Simulation summary

We ran DFT (LDA) on Ti5TaAl6 in Cmmm, orthorhombic and found that its electronic DOS in a window of about ±0.4 eV centered on the Fermi energy is 0.815 states/eV per atom.